Q: What does RPBE//r2SCAN+rVV10 give for the reaction N-SiH2Cl* + NH3 + NH3 → N-SiH2(NH2)* + NH3·HCl (co-reactant's ligand exchange; following N-H* + SiH2Cl2 → N-SiH2Cl* + HCl; the grafted Si is bonded to one NH of the surface) on β-Si3N4(0001) substrate with reactive-site densities of 6.0 NH2/nm² and 6.0 NH/nm² (periodic surface cell, 1.50 nm²) (remark: r2SCAN+rVV10 missed its lab check on barriers)?
A: The activation barrier (largest rise from a minimum to a saddle) is 0.55 eV, the transition-state energy (relative to the separated reactants) is 0.65 eV and the reverse barrier (largest rise from a minimum to a saddle) is 0.40 eV.

Q: What does HSE06-D3(BJ)//r2SCAN+rVV10 give for the etch step (*Ge)SiH2(OH) + HF(g) → *GeH + SiH2F(OH)(g) (HF breaking the last Si-Ge back bond) on (111)-oriented germanium in which every top surface atom carries one H atom (supercell cross-section 1.25 nm²) (remark: r2SCAN+rVV10 missed its lab check on barriers)?
A: The activation barrier (from the adsorbed state) is 1.65 eV, the transition-state energy (relative to the separated reactants) is 1.25 eV and the reverse barrier (from the adsorbed products) is 2.38 eV.

Q: What does rev-vdW-DF2//r2SCAN+rVV10 give for the etch step (*O)Si(OH)3 + H2O(g) → *OH + Si(OH)4(g) (H2O breaking the last Si-O back bond, with a neighbouring group of the surface as the proton's relay; once the site has reacted with 2 H2O) on α-quartz SiO2(10-10) with 7.6 vicinal silanols per nm² (1.31 nm² cell) (remark: r2SCAN+rVV10 missed its lab check on barriers)?
A: The activation barrier (from the adsorbed state) is 1.89 eV, the transition-state energy (relative to the separated reactants) is 1.12 eV and the reverse barrier (from the adsorbed products) is 1.41 eV.

Task: estimate the HSE06-D3(BJ)//r2SCAN+rVV10 result for the reaction SnCl3* → SnCl2* + Cl* (decomposition of an adsorbed fragment; the group's Cl moves to a surface Si atom that is three or more bonds from its site, and its Sn atom bonds to a surface Si atom that is three or more bonds from its site) at neighbouring atoms of two dimers in one row (Si-SnCl3 and Si-Cl) on otherwise clean Si(001)-(2×1) (slab area 2.36 nm² per cell) (remark: r2SCAN+rVV10 missed its lab check on barriers; a state with two lone dangling bonds may have a lower, spin-polarized form; its electronic state is in doubt; the surface rearranged as it relaxed).
Answer: activation barrier 0.62 eV and reverse barrier 0.62 eV

Q: What does r2SCAN+rVV10 give for the reaction C5H5* + H* → CpH (ligand's removal by adsorbed hydrogen; following CpH → C5H5* + H*) on clean Cu(111) (periodic surface cell, 0.88 nm²) (remark: not checked against measurements)?
A: The activation barrier is 1.14 eV, the reverse barrier (from the adsorbed products) is 0.58 eV and the overall barrier (largest rise from any state to a later one, desorption included) is 1.49 eV.

Q: What does HSE06-D3(BJ)//r2SCAN+rVV10 give for the etch step NF3(g) → F (on 1 Zn) + NF2 (on 1 S) (NF3 breaking its N-F bond) on bare zinc-blende ZnS(110) (1.22 nm² cell) (remark: not checked against measurements)?
A: The activation barrier (from the adsorbed state) is 0.78 eV, the transition-state energy (relative to the separated reactants) is 0.57 eV, the reverse barrier is 0.66 eV and the overall barrier (largest rise from any state to a later one) is 0.78 eV.

Q: What does r2SCAN+rVV10 give for the ligand transfer Cl* + Zn(C2H5)2 → C2H5* + ZnCl(C2H5), which hands C2H5 to a top Zn atom (originally bonded to 4 Cl) on δ-ZnCl2(100) (1.82 nm² cell) (remark: this method missed its lab check on barriers; a lower path may exist; the saddle may be that of another motion)?
A: The activation barrier (from the adsorbed state) is 0.66 eV, the transition-state energy (relative to the separated reactants) is 0.12 eV, the reverse barrier (from an intermediate) is 0.18 eV and the overall barrier (largest rise from any state to a later one, desorption included) is 1.06 eV.

Q: What does rev-vdW-DF2//r2SCAN+rVV10 give for the reaction O-H* + TiCl4 → O-TiCl3* + HCl (first ligand exchange) on (10-10) surface of AlN with one OH group on each outermost aluminum atom and one hydrogen atom on each outermost nitrogen atom (slab area 0.93 nm² per cell) (remark: r2SCAN+rVV10 missed its lab check on barriers; a higher saddle may lie on the way; other bonds change too)?
A: The activation barrier (from the adsorbed state) is 0.83 eV, the transition-state energy (relative to the separated reactants) is -0.61 eV and the reverse barrier (from an intermediate) is 0.51 eV.

Q: What does HSE06-D3(BJ)//r2SCAN+rVV10 give for the etch step (*NH)(*O)Si(OH)2 + H2O(g) → (*O)Si(OH)3 + *NH2 (H2O breaking the Si-N back bond; once the site has reacted with 1 H2O) on amorphous Si2N2O surface with 1.7 NH2/nm², 3.4 OH/nm² and 3.4 NH/nm² (initial d(Si-O) = 1.62, 1.63, 1.66 Å and d(Si-N) = 1.71 Å at the reacting Si, 1.71 Å bond broken, cell area 1.18 nm²) (remark: r2SCAN+rVV10 missed its lab check on barriers; its edge-sharing tetrahedra may be unusually reactive; one patch of a glass that a learned potential made; one site of one small amorphous model; the surface is metastable, as it has a lower form)?
A: The activation barrier (from the adsorbed state) is 2.18 eV, the transition-state energy (relative to the separated reactants) is 1.46 eV and the reverse barrier is 0.48 eV.

Q: What does r2SCAN+rVV10 give for the reaction BH2* → BH* + H* (decomposition of an adsorbed fragment; the group's H moves to a surface C atom that is bonded to its site) at the two atoms of one dimer (C-BH2 and bare C) on diamond(001) (2×1), H-covered apart from the site (periodic surface cell, 1.01 nm²) (remark: this method missed its lab check on barriers; the surface rearranged as it relaxed)?
A: The activation barrier is 1.16 eV.

Task: estimate the HSE06-D3(BJ)//r2SCAN+rVV10 result for the reaction HfCl4 → HfCl3* + Cl* (dissociative adsorption) on bare amorphous HfO2 (1.19 nm² cell) (remark: r2SCAN+rVV10 missed its lab check on barriers; a higher saddle may lie on the way; a lower path may exist; one patch of a glass that a learned potential made).
Answer: activation barrier (from the adsorbed state) 1.18 eV

Task: estimate the r2SCAN+rVV10 result for the reaction Cu(acac)2 → Cu(acac)* + acac* (dissociative adsorption) on clean Mo(110) (periodic surface cell, 1.12 nm²) (remark: this method missed its lab check on barriers; a higher saddle may lie on the way; a lower path may exist; crowded by its periodic images; the saddle covers only a later part of the step; the saddle may be that of another motion).
Answer: activation barrier (from the adsorbed state) 0.38 eV and overall barrier (largest rise from any state to a later one) 0.38 eV

Task: estimate the rev-vdW-DF2//r2SCAN+rVV10 result for the ligand transfer F* + SiCl3(CH3) → Cl* + SiFCl2(CH3), which hands Cl to a top Al atom (originally bonded to 4 F and 2 O) on amorphous AlOF (1.39 nm^2 surface supercell) (remark: r2SCAN+rVV10 missed its lab check on barriers; one site of one small amorphous model; the barrier may be largely the molecule's release from another site; the starting site has a lower form).
Answer: activation barrier (from the adsorbed state) 1.10 eV, transition-state energy (relative to the separated reactants) 0.54 eV, reverse barrier (from the adsorbed products) 1.36 eV and overall barrier (largest rise from any state to a later one, desorption included) 1.10 eV

Q: What does rev-vdW-DF2//r2SCAN+rVV10 give for the reaction N2H4(g) → N2H3* + H* (dissociative adsorption; N2H3 goes to the In adatom and H to the N rest atom) at an adatom and the nearest rest atom (bare In and bare N) on clean (2×2)-reconstructed InN(000-1) with indium adatoms (periodic surface cell, 1.30 nm²) (remark: r2SCAN+rVV10 missed its lab check on barriers)?
A: The activation barrier (from the adsorbed state) is 0.21 eV, the transition-state energy (relative to the separated reactants) is -1.09 eV and the reverse barrier is 1.17 eV.

Task: estimate the HSE06-D3(BJ)//r2SCAN+rVV10 result for the reaction AlCH3(g) + H* → AlH(CH3)* (insertion in a surface bond) at a surface Si atom on 4H-SiC(11-20):H surface (slab area 1.07 nm² per cell) (remark: not checked against measurements).
Answer: activation barrier (from the adsorbed state) 1.13 eV, transition-state energy (relative to the separated reactants) 0.49 eV, reverse barrier 1.83 eV and overall barrier (largest rise from any state to a later one) 1.13 eV

Q: What does r2SCAN+rVV10 give for the etch step (*As)2(*AsH)InBr → the surface without it + InBr(g) (InBr leaving; once the site has reacted with 1 HBr) on adsorbate-free InAs(110) (1.57 nm^2 surface supercell) (remark: not checked against measurements; the products lie above the transition state; the saddle covers only part of the step)?
A: The activation barrier is 2.25 eV and the overall barrier (largest rise from any state to a later one, desorption included) is 2.71 eV.